At the r2SCAN level, WP (space group P-6m2) shows a bulk modulus B of 255 GPa.
At the MACE-MPA-0 (machine-learned potential) level, Zr4NiGe (space group I422) shows a bulk modulus B of 111 GPa.
At the PBEsol level, Cd3MgS2Se2 (space group P3m1) shows a bulk modulus B of 55 GPa.
According to PBEsol, BaIn2O4 (space group P21/m) has a bulk modulus B of 107 GPa.
At the MACE-MPA-0 (machine-learned potential) level, Rh3Cu (space group P4/mmm) shows a bulk modulus B of 216 GPa.
At the PET-OMAD-S (machine-learned potential) level, Al3P2As (space group C222) shows a bulk modulus B of 78 GPa.
At the PET-OMat-S (machine-learned potential) level, OsPdSb (space group F-43m) shows a bulk modulus B of 170 GPa.
At the r2SCAN level, Hf3ZrCN3 (space group Pm-3m) shows a bulk modulus B of 276 GPa.
According to PET-MAD-S 1.6 (machine-learned potential), MgBiS2Br (space group C2/m) has a bulk modulus B of 37 GPa.
According to PBEsol, ZnIn2ZrN4 (space group I-4) has a bulk modulus B of 144 GPa.
According to PBEsol, ZnMg3SeTe3 (space group Pmm2) has a bulk modulus B of 41 GPa.
At the PET-OMat-S (machine-learned potential) level, Sc2HfZrTi4Sb4 (space group Amm2) shows a bulk modulus B of 103 GPa.
According to MACE-MPA-0 (machine-learned potential), LiRhNiIn (space group F-43m) has a bulk modulus B of 107 GPa.
According to PBEsol, Ba2SrMg2Sb4 (space group C2/m) has a bulk modulus B of 34 GPa.
At the PBEsol level, RbLa2TlSe4 (space group P-6m2) shows a bulk modulus B of 37 GPa.
At the HSE06 level, Au3NbSe2Te2 (space group Cmm2) shows a bulk modulus B of 31 GPa.
According to PBEsol, NaAuSrSe2 (space group P2/c) has a bulk modulus B of 34 GPa.
At the PET-MAD-S 1.6+D3(BJ) (machine-learned potential) level, Cs2PdH3Cl (space group Amm2) (remark: doubtful: it relaxed to a cell whose proportions differ from the given one's by over 8%) shows a bulk modulus B of 14 GPa.
At the PBEsol level, MgLi2SiSe4 (space group Pmn21) shows a bulk modulus B of 36 GPa.
At the SevenNet-l3i5 (machine-learned potential) level, SrPtAuIn (space group R3m) shows a bulk modulus B of 60 GPa.
At the PET-OMat-S (machine-learned potential) level, Ga2AlIn2N5 (space group R3m) shows a bulk modulus B of 145 GPa.
At the PET-OMAD-S+D3(BJ) (machine-learned potential) level, K2CdSiS4 (space group C2) shows a bulk modulus B of 31 GPa.
At the PBEsol level, CsKLi2Te2 (space group P-3m1) shows a bulk modulus B of 19 GPa.
According to MACE-MPA-0 (machine-learned potential), BaCaCu4Si4 (space group Cmmm) has a bulk modulus B of 78 GPa.